Al3Sc (space group Pm-3m) (L12 structure, under a constant hydrostatic pressure of 4 GPa, in tension along [100], other stresses relaxed, stress and strain counted from the hydrostatic state) was studied in RPBE (remark: past the first instability in r2SCAN), where its σ_true at 15% tensile strain equals 15.7 GPa, its σ_true at 17.5% tensile strain equals 16.7 GPa, its σ_true at 20% tensile strain equals 17.8 GPa, its σ_true at 22.5% tensile strain equals 18.7 GPa, its σ_true at 25% tensile strain equals 19.4 GPa and its σ_true at 27.5% tensile strain equals 19.8 GPa.

Within optB88-vdW//rev-vdW-DF2, CHCNH2 adsorbed on Al/Cu-terminated η2-CuAl(001) (axes b < c < a) (remark: the same calculation in rev-vdW-DF2 missed its lab check on binding energies) is found to have a ΔG_ads (harmonic approximation, 200 °C, 10 Pa) of -1.33 eV, a ΔG_ads (harmonic approximation, 300 °C, 10 Pa) of -1.05 eV and a ΔG_ads (harmonic approximation, 400 °C, 10 Pa) of -0.77 eV.

Within r²SCAN+rVV10, the band of the bend of OH bonded to Si (mixed with the Si-O stretch of OH bonded to Si; 2 modes per cell) at the reacting site after the step O-H* + O-HfI3* → (O)2HfI2* + HI (earlier: HfI4 binds at O-H and loses I as HI) on amorphous SiO2 with 4.1 OH per nm² (1.5 nm² cell) (remark: one small patch, and a learned potential made the glass; the product may have lower forms; less sure, as it couples to atoms that were held) is found to have a contribution of the assigned motion to the band of 60 %.

An ordered monolayer of the thiol C4H10S (R-SH → RS* + H*, R = butyl, H* on a surface anion) on pristine (10-10) face of AlN (2.59 molecules per nm², 2 per cell) was studied in r²SCAN+rVV10 on rev-vdW-DF2 geometries (remark: not checked against measurements), where its reaction energy per molecule relative to the uncoated surface and gas-phase molecules (negative = favorable) equals -3.46 eV.

The reaction O-H* + ZrI4 → O-ZrI3* + HI (first ligand exchange) on hydroxylated m-HfO2(-111) (2.3 terminal OH nm⁻², 2.3 bridging OH nm⁻²) (1.31 nm² cell) was studied in r²SCAN+rVV10 (remark: other bonds change too), where its post-reaction bond distance R(Zr-O) of the newly formed bond equals 1.97 Å.

Within HSE06 on r²SCAN geometries, a Ga atom (bonded to 4 O at 1.81 to 1.91 Å) in amorphous In-Ga mixed oxide with a molar In-to-Ga ratio of 1:2 (defect-free, quenched sample 7) (remark: such values missed their lab check; a learned potential made the glass) is found to have a nuclear quadrupole coupling constant C_Q of ⁷¹Ga of 27.0 MHz.

Within RPBE, Ta diffusion in bulk bcc Mo (remark: the same calculation in r2SCAN missed its lab check) is found to have an Ea (diffusion, incl. any defect formation) of 4.02 eV.

Within DFT-r2SCAN, an O atom (bonded to 1 In and 3 Zn; 3.19 Å from the defect) at interstitial H (charge +1; as a hydroxyl; nearest metals Zn at 2.2 Å, Zn at 2.4 Å, Zn at 2.4 Å, Zn at 2.5 Å and Zn at 3.2 Å) in amorphous oxide with a metal composition of In:Ga:Zn = 2:1:3 (remark: such values missed their lab check; a learned potential made the glass; includes a lasting rearrangement of the glass) is found to have a C_Q (e²qQ/h) of ¹⁷O of -1.96 MHz and a quadrupolar asymmetry parameter ηQ of 0.81.

Within PBEsol on r²SCAN geometries, gallium at the carbon position in HfC (space group Fm-3m) (remark: not checked against measurements) is found to have a solution energy of Ga relative to bulk Ga and diamond of 3.68 eV.

Lead at the barium position in rhombohedral BaTiO3 was studied in DD-RSH-CAM (remark: spin-orbit coupling matters here, and is left out), where its transition level ε(2+/0) measured from the VBM equals 1.19 eV and its transition level ε(2+/0) measured down from the CBM equals 4.00 eV.

C diffusion toward the bulk at the Si/Ti-terminated (131) face of TiSi2 in the C54 phase (axes a < b < c, 1.4 C atoms/nm², from its most stable site on the surface to that up to 2.15 Å deep) was studied in RPBE on rescaled rev-vdW-DF2 geometries (remark: not checked against measurements; the highest saddle may be that of a move along the surface; the saddle leads to a state with a displaced host atom), where its overall energy barrier without zero-point correction equals 0.63 eV.

Cadmium at the germanium position in tetragonal GeO2 (net spin 1 μB at charge -1 and 0 μB at charge -2) was studied in r²SCAN + one-dimensional multiphonon theory with HSE06 coupling (remark: other routes probably dominate; such values missed their lab check badly, and real capture can be far faster), where its direct nonradiative multiphonon electron capture cross section at room temperature, initial charge state -1 equals 1.2e-24 cm².